Q: What does r2SCAN+rVV10 give for Ba2CuP2 (C2/m)?
A: The Vzz(Cu) is -9.10 10²¹ V/m², the asymmetry parameter of the electric field gradient at the copper site is 0.11, the ⁶³Cu NQR frequency is 24.26 MHz and the quadrupolar coupling constant CQ of copper-63 is 48.42 MHz.